Computed values

At the r²SCAN level, the (10-17) surface of ThUC2 [R-3m] shows a workfunction of 2.55 eV.

At the r²SCAN0 level, Sc2Ge2O7 [Fd-3m] shows a high-frequency dielectric constant of 3.88, a lowest zone-center optical phonon frequency of 35 cm^-1 and a maximum zone-center phonon frequency with LO-TO splitting of 883 cm^-1.

According to HSE06, on the structure from r²SCAN, of the electrons alone, at long wavelengths, orthorhombic strontium zirconium oxide SrZr2O5 [#63] has a birefringence Δn calculated with HSE06 of 0.021 and a refractive index from the HSE06 hybrid functional of 1.929.

At the HSE06 level, orthorhombic Zn4CdSe4S [#44] shows a computed E_g^dir of 2.24 eV, a computed energy gap including spin-orbit interaction of 2.12 eV, a crystal density of 5.08 g cm⁻³ and an energy above the convex hull of competing phases of 13 meV per atom.